Computed values

ScTlS$_{2}$ (P6$_{3}$/mmc, No. 194), +2.4% biaxial strain in the (10-10) plane, other dimensions held / hybrid DFT (HSE06) / calculated smallest direct gap 2.815 eV
MoReS$_{4}$ (P$\bar{3}$m1, No. 164), at 1 GPa / PBE+D3(BJ) / volume 16.7 Å³/atom